At the HSE06 ΔSCF on r²SCAN+rVV10 geometries level, a Zr atom (in C9H17N2Zr; bonded to 2 N and 5 C, and to 3 O of the surface) of the adsorbed product of the step O-H* + ZrCp(NMe2)3 → O-Zr(C5H5)(NMe2)2* + HNMe2 on (010) β-Ga2O3 hydroxylated to 5.8 bridging and 5.8 terminal OH/nm² (at a coverage of 0.73/nm²) (remark: its lab check passed, but had no case like this; its calibration, in a metal, may not carry over; the product may have lower forms; less sure for a transition metal in a compound) shows a core-level Zr 3d5/2 binding energy (from the vacuum level of the adsorbate-free surface, calibrated to one measured line) of 186.17 eV.